rev-vdW-DF2 gives the band of the symmetric B-H stretch of BH2 bonded to two Ge (one mode per cell) at the reacting site after the step BH3(g) → BH2* + H* (at the two atoms of one dimer (bare Ge and bare Ge)) on clean Si(001)-2×1 (2.4 nm² cell) (remark: not checked against measurements; the product may have lower forms) an infrared intensity per cell for polarization perpendicular to the surface of 16 km/mol.
r2SCAN-D4//ωB97X-D3(BJ) gives the gas-phase electron-impact dissociative ionization MoCl$_2$(OH) + e⁻ → OH⁺ + MoCl$_2$ + 2e⁻ (remark: not checked against measurements) an E$_{th}$ (thermochemical, 0 K) of 17.26 eV.
r2SCAN gives Nb on Ti's site in rock-salt TiN in Fm-3m (remark: not checked against measurements) a V$_{rel}$ of 2.8 Å^3, a strain derivative of the formation energy under tensile biaxial strain in the (001) plane of -80 meV/% and a strain coefficient of the formation energy for uniaxial stress along [100], tension positive of -33 meV/%.
ωB97M-V//ωB97X-D3(BJ) predicts that gaseous GeH3I (name: iodogermane) has a change in cation energy upon geometry optimization from the neutral structure of -0.24 eV.
HSE06 predicts that B$_{\mathrm{i}}$ in Ge (in the q = +1 charge state) (remark: from a small supercell, whose images affect the defect strongly) has a smallest eigenvalue of the on-site force-constant matrix of B of 5.2 eV/Å², an intermediate principal on-site spring constant k$_{mid}$ of boron of 5.2 eV/Å² and a maximum principal value of the onsite force-constant tensor Φ$_{ii}$ of the boron atom of 14.7 eV/Å².
DD-PBE0 on HSE06 geometries predicts that Cu on C's site in C in Fd-3m (charge -2, spin 1/2, about Cs symmetry) has a total carbon spin population of 0.62 electrons and a total copper spin population of 0.38 electrons.
HSE06 ΔSCF on r2SCAN+rVV10 geometries gives an O atom (in C10H18HfNO; bonded to C and Hf; accepting an H bond from O) of the adsorbed product of the step O-Hf(C5H5)(NMe2)2* + iPrOH → O-Hf(C5H5)(NMe2)(OiPr)* + HNMe2 (earlier: HfCp(NMe2)3 binds at O-H and loses NMe2 as HNMe2) on OH-terminated α-cristobalite SiO$_2$(101) bearing 4.9 single Si–OH groups per square nanometer (θ = 0.61 nm⁻²) (remark: its lab check passed, but had no case like this; the product may have lower forms) a BE(O 1s) relative to E$_{vac}$ of the surface prior to adsorption (single-line experimental calibration) of 536.83 eV and an O 1s chemical shift referenced to the substrate's own O 1s line of -1.12 eV.
RPBE//r2SCAN+rVV10 gives the reaction H2S(g) → S(surface) + H2(g) on initially clean Cu(110) after adsorption of 5.6 S atoms per nm² (0.72 nm² surface cell) (remark: r2SCAN+rVV10 missed its lab check) a mean ΔE$_{rxn}$ from zero up to this coverage of -1.15 eV.
r2SCAN+rVV10 with HSE06 band edges predicts that Na$_{\mathrm{i}}$ in rhombohedral MoS$_2$ (best-case growth conditions for incorporation, μ_Na = -1.31 eV with the elemental standard state as zero) (remark: a lower state may be missing; not checked against measurements) has a defect formation energy at the valence band maximum (q = +1) of 0.10 eV and a defect formation energy E^f for a mid-gap Fermi level of 0.81 eV.
ωB97M-V without VV10//ωB97X-D3(BJ) gives gaseous Ga(acac)3 (name: tris(acetylacetonato)gallium) a dipole moment of 0.11 D.
PBEsol on HSE06 geometries gives the mean line of the regular Hf atoms inside the amorphous HfO2 in a stack of Si(001)/SiO$_2$/HfO$_2$ structure with aluminum incorporated in the gate dielectric (remark: one small model of the interface; the frozen core made Hf's shifts 21% too large in test molecules) a std. dev. over atoms of the initial-state Hf 4f BE shift of 0.23 eV.
HSE06 gives V$_{\mathrm{N}}$-C$_{\mathrm{N}}$ in beta-Si$_3$N$_4$ (charge -1, spin 1/2, on the N site with 3 Si at a mean 1.73 Å and the N site with 3 Si at a mean 1.74 Å, about Cs symmetry, nucleus: Si with 3 N at 1.75 to 1.77 Å, with the most spin) a local spin population from Voronoi analysis of 0.429 electrons, a local s-channel spin population (PAW-sphere projection) of 0.093 electrons, an atomic p spin population ρ$_p$ (PAW sphere) of 0.136 electrons and a d-orbital spin population in the atom's PAW sphere of 0.008 electrons.